According to r2SCAN+rVV10, the band of the bend of OH bonded to Si (mixed with the Si-O stretch of OH bonded to Si; motion of the slab's own bonds; the higher in wavenumber of 2 such; 3 modes per cell) at the reacting site before the step O-SiMe3* + Si2Cl6 → O-Si(SiCl3)Cl2* + SiMe3Cl (earlier: SiMe3(NMe2) binds at O-H and loses NMe2 as HNMe2; SiCl3 = trichlorosilyl) on SiO₂(101) (α-cristobalite, 4.9 single silanols/nm²) (1.6 nm² cell) (remark: such values missed their lab check in r2SCAN+rVV10) has a lower end of the band's harmonic frequency range of 963 cm-1 and a harmonic wavenumber of the highest mode in the band of 984 cm-1.

At the r2SCAN+rVV10 level, the band of the rock of CH3 bonded to N (mixed with the wag of CH2 bonded to two Mo and N; 2 modes per cell) at the reacting site after the step NMe2* → MeN=CH2* + H* (earlier: NMe2 is adsorbed alone) on adsorbate-free Mo(110) (1.1 nm² cell) (remark: such values missed their lab check in r2SCAN+rVV10; the product may have lower forms) shows a lower end of the band's harmonic frequency range of 1099 cm-1 and a harmonic wavenumber of the highest mode in the band of 1122 cm-1.

According to r2SCAN+rVV10, the band of the umbrella of CH3 bonded to N (2 modes per cell) at the reacting site before the step SiMe3* → SiMe2* + Me* (earlier: SiMe3(NMe2) dissociates at its bond to NMe2) on adsorbate-free Ru(0001) (1.0 nm² cell) (remark: such values missed their lab check in r2SCAN+rVV10) has a lower end of the band's harmonic frequency range of 1423 cm-1 and a harmonic wavenumber of the highest mode in the band of 1454 cm-1.